rev-vdW-DF2 predicts that the reaction MoO2(acac)* → MoO(acac)* + O* on Mo(111) (acac: acetylacetonate) (remark: this method puts whole depositions too far uphill) has an energy of reaction with all species adsorbed separately of -0.11 eV. optB88-vdW//rev-vdW-DF2 predicts that the surface reaction CH₂CC(O)CCHCHC_ads → CHCC(O)CCHCHC_ads + H_ads on single-crystal Ir(111) (remark: not checked against measurements) has an energy of reaction with all species adsorbed separately of -0.11 eV. HSE06-D3(BJ)//r2SCAN+rVV10 predicts that the reaction O-H* + Ru(tmm)(CO)3 → O-Ru(CO)3(tmm·H)* (Ru(tmm)(CO)3 = tricarbonyl(trimethylenemethane)ruthenium) at a full inhibitor layer of tris(dimethylamino)(methyl)silane (bound by SiMe(NMe2)3 + H* → SiC5H15N2* + C2H7N; 1.4 per nm²) on a-SiO₂ with an OH site density of 4.1 sites/nm² (surface cell area 1.45 nm²) (remark: not checked against measurements; one patch of a glass that a learned potential made; the slab has a lower form) has a reaction energy from the separated reactants to the adsorbed products of -0.12 eV. r2SCAN+rVV10//rev-vdW-DF2 gives the reaction cyclo[CH2CH2CHCHCH]* → CpH* + H* on W(110) (remark: not checked against measurements) an energy of reaction with all species adsorbed separately of -0.71 eV. r2SCAN+rVV10//rev-vdW-DF2 predicts that Al(iPr-amd)(C₂H₅)* → Al(C₂H₅)* + iPr-amd* on Al/Co-terminated CoAl(110) (iPr-amd: N,N'-diisopropylacetamidinate) (remark: this method puts whole depositions too far uphill; the slab's lower magnetic state isn't used) has an energy of reaction with all species adsorbed separately of -0.27 eV. r2SCAN+rVV10//rev-vdW-DF2 gives *SiClN(CH₃)₂ → *N(CH₃)₂ + *SiCl on the Si-terminated (111) facet of C54-TiSi₂ (remark: not checked against measurements) an energy of reaction with all species adsorbed separately of 0.17 eV. optB88-vdW//rev-vdW-DF2 gives CCHCHCHCCCH₂CO* → CH₂CCCHCHCHC* + CO* on Rh(211) (remark: not checked against measurements) an energy of reaction with all species adsorbed separately of -0.95 eV. RPBE//rev-vdW-DF2 predicts that the CHOH* ⟶ HCO* + H* dissociation on the mixed Ru/Si-terminated (110) facet of RuSi (CsCl type) (remark: not checked against measurements) has an energy of reaction with all species adsorbed separately of -0.03 eV. r2SCAN+rVV10//rev-vdW-DF2 gives the reaction CN* → C* + N* on Si-terminated tetragonal MoSi2(112) (remark: not checked against measurements; the surface itself rearranges) an energy of reaction with all species adsorbed separately of -0.12 eV. optB88-vdW//rev-vdW-DF2 gives the elementary step CH₃NHC* + * → CH₂NHC* + H* on CoSi₂(111) with Si termination (remark: not checked against measurements) an energy of reaction with all species adsorbed separately of 0.14 eV. optB88-vdW//r2SCAN+rVV10 predicts that the reaction Si-H* + SiMe3(NMe2) → Si-SiMe3* + HNMe2 (SiMe3(NMe2) = (dimethylamino)trimethylsilane) on H/Si(100)-(2×1) at one H per dimer atom (surface cell area 1.18 nm²) (remark: not checked against measurements) has a reaction energy from the separated reactants to the adsorbed products of -0.37 eV, a net reaction energy with reactants and products at infinite separation of 0.01 eV and an energy cost of desorbing the volatile by-product of 0.38 eV. r2SCAN+rVV10//rev-vdW-DF2 gives the reaction NO* → N* + O* on Si-terminated PtSi(011) (axes b < a < c) (remark: not checked against measurements; the surface itself rearranges) an energy of reaction with all species adsorbed separately of -1.91 eV. rev-vdW-DF2 predicts that the N₂H₄ + F → NH₂NH + HF reaction with all species adsorbed on Ru(0001) (remark: not checked against measurements) has an energy of reaction with all species adsorbed separately of 0.05 eV. HSE06-D3(BJ)//r2SCAN+rVV10 predicts that the reaction N-H* + SiH3Cl → N-SiH3* + HCl on NH₂/NH-terminated amorphous Si₃N₄ (4.3 NH₂/nm², 4.3 NH/nm²) (surface cell area 1.16 nm²) (remark: not checked against measurements; its edge-sharing tetrahedra may be unusually reactive; one patch of a glass that a learned potential made; the adsorbed by-product has given its proton to another atom; the slab has a lower form) has a reaction energy from the separated reactants to the adsorbed products of -1.06 eV and an energy cost of desorbing the volatile by-product of 1.15 eV. rev-vdW-DF2//r2SCAN+rVV10 predicts that the reaction O-H* + Hf(NMe2)4 → O-Hf(NMe2)3* + HNMe2 (Hf(NMe2)4 = tetrakis(dimethylamido)hafnium) at a full inhibitor layer of benzenethiol (bound by PhSH + OH* → C6H5S* + H2O; 4.2 per nm²), less one molecule per cell, on a-HfO₂ with an OH site density of 6.7 sites/nm² (surface cell area 1.19 nm²) (remark: not checked against measurements; a surface atom is drawn up, over an unknown barrier; one patch of a glass that a learned potential made) has a reaction energy from the separated reactants to the adsorbed products of -0.41 eV. optB88-vdW//rev-vdW-DF2 gives CH₃OH_ads → CH₂OH_ads + H_ads on aluminum-terminated theta-phase CuAl₂(001) (remark: not checked against measurements) an energy of reaction with all species adsorbed separately of 0.21 eV. r2SCAN+rVV10//rev-vdW-DF2 predicts that cleavage of chlorine from surface-bound SiClF, with SiF and Cl both staying adsorbed, on tetragonal WSi₂(112) terminated by silicon (remark: not checked against measurements; the surface itself rearranges) has an energy of reaction with all species adsorbed separately of -0.21 eV. rev-vdW-DF2 gives Si₂Cl₆* → SiCl₂SiCl₃* + Cl* on Ni/Si-terminated NiSi(111) (remark: not checked against measurements) an energy of reaction with all species adsorbed separately of -1.60 eV. r2SCAN+rVV10 predicts that the reaction [C6H13S]* + MoO2Cl2 → Cl* + [C6H13S]MoO2Cl at a full inhibitor layer of hexanethiol (bound by HexSH → C6H13S* + ½ H2; 5.6 per nm²), less one molecule per cell, on clean (100)-oriented TiN surface (surface cell area 1.78 nm²) (remark: not checked against measurements; its electronic state is in doubt) has a reaction energy from the separated reactants to the adsorbed products of -1.16 eV. ωB97M-V//r2SCAN+rVV10 predicts that the reaction [C2H5O]* + Hf(NMe2)4 → NMe2* + [C2H5O]Hf(NMe2)3 (Hf(NMe2)4 = tetrakis(dimethylamido)hafnium) at a full inhibitor layer of ethanol (bound by EtOH + OH* → C2H5O* + H2O; 4.7 per nm²) on amorphous Ta2O5 with 4.7 OH per nm² (1.27 nm² cell) (remark: not checked against measurements; in the adsorbed product the ligand only bridges to the surface; one patch of a glass that a learned potential made; the slab has a lower form) has a reaction energy from the separated reactants to the adsorbed products of -1.72 eV. r2SCAN+rVV10 gives the reaction PH2(tBu) → C4H10P* + H* (by P-H scission, with the H going to the surface's O; PH2(tBu) = (tert-butyl)phosphine) on a-Al₂O₃ with an OH site density of 7.2 sites/nm² (surface cell area 1.11 nm²) (remark: not checked against measurements; one patch of a glass that a learned potential made; the slab has a lower form) a reaction energy from the separated reactants to the adsorbed products of 0.22 eV. optB88-vdW//rev-vdW-DF2 gives chlorine abstraction from adsorbed Al(CH₃CH(CH₂)CH₃)2Cl by the aluminum/nickel-terminated (110) face of NiAl to leave Al(CH₃CH(CH₂)CH₃)2 and Cl on the surface (remark: this method puts whole depositions too far uphill) an energy of reaction with all species adsorbed separately of 0.24 eV. r2SCAN+rVV10 predicts that the reaction O-H* + O-GaMe2* → (O)2GaMe* + CH4 (later ligand exchange; following O-H* + GaMe3 → O-GaMe2* + CH4; the grafted Ga is bonded to two O of the surface) on amorphous InGaZnO₄ surface bearing 6.9 OH groups per nm² (1.16 nm² supercell) (remark: not checked against measurements; one patch of a glass that a learned potential made) has an E_rxn to the isolated products, best site sampled of 0.33 eV.